LaGaTe2 (Pmc21) was studied in hybrid DFT (HSE06), where its highest Γ-point phonon frequency of the simulation cell equals 189.0 cm⁻¹. ordered BaI1.5Br0.5 (P-4m2) was studied in rVV10, where its highest Γ-point phonon frequency of the simulation cell equals 101.8 cm⁻¹ and its energy relative to the composition-weighted average of BaI2 and BaBr2 in their Fm-3m forms equals 18.08 meV per atom. Within r2SCAN+D4, ordered K0.5Na0.5ICl2 (P-1) is found to have a highest Γ-point phonon frequency of the simulation cell of 265.5 cm⁻¹ and an energy relative to the composition-weighted average of KICl2 and NaICl2 in their C2/c forms of 2.458 meV per atom. CdN2F2 (C2/m) was studied in HSE06+D3(BJ) (remark: doubtful: the result may have an error that comes from the set-up or the analysis), where its highest Γ-point phonon frequency of the simulation cell equals 2479 cm⁻¹. In4BAs2PSb2 (Cm) was studied in DFT (r2SCAN), where its highest Γ-point phonon frequency of the simulation cell equals 567.8 cm⁻¹ and its energy relative to the composition-weighted average of In4BAs3Sb2 and In4BP3Sb2 in their Cm forms equals 4.670 meV per atom. Within DFT (r2SCAN), Lu4N2TeSSe (Cm) is found to have a highest Γ-point phonon frequency of the simulation cell of 677.9 cm⁻¹ and an energy relative to the composition-weighted average of Lu4N2S2Se and Lu4N2Te2Se in their C2/m forms of 23.93 meV per atom. Within PET-MAD-S 1.6+D3(BJ) (machine-learned potential), Sb2Se3 (C2/m) is found to have a highest Γ-point phonon frequency of the simulation cell of 211.7 cm⁻¹. Ni3Fe (P4/mmm) was studied in DFT (r2SCAN) (remark: not the ground state; doubtful), where its highest Γ-point phonon frequency of the simulation cell equals 292.0 cm⁻¹.